potassium palladium selenide K2Pd3Se4 (Fmmm) by HSE06 => computed minimum direct band gap 1.717 eV, orientationally averaged effective hole mass (harmonic average) 1.043 m_0
LaAg2Sn (P63/mmc), (10-10) surface, 12.4 Å film by optB88-vdW => vacuum work function 3.50 eV
HgCu2SiS2Te2 (Fmm2) by PET-MAD-S 1.6 (machine-learned potential) => atomic volume 23.6 Å³ per atom
TiZrI5Br (Cm) by rev-vdW-DF2 => atomic volume 35.4 Å³ per atom
lanthanum palladium zinc germanide LaPdZnGe2 (I-4m2), (1 0 0) slab, 4.2 Å thick film by r2SCAN => average nearest-neighbor distance ⟨d_NN⟩ 2.596 angstrom, slab thickness between the outermost nuclei 2.441 angstrom, closest atom–atom distance 2.467 angstrom
ilmenite SnCdO3 (R-3) by HSE06 => computed largest gap near E_F 2.837 eV, computed energy gap between occupied and unoccupied states 2.837 eV [experiment: band gap = 3.07 eV (ilmenite)]
Ti2Hf2Pb4SeO11 (P1), long dopant–dopant distance by HSE06 (remark: doubtful: the reference from which the result counts may be unsound) => energy change ΔE on forming the pair from isolated defects 0.383 eV
lanthanum palladium silicide LaPdSi (P63/mmc), (11-20) slab, 4.2 Å thick film by HSE12s (remark: doubtful: it includes the strain energy of another functional's geometry) => surface energy σ 1.31 J/m2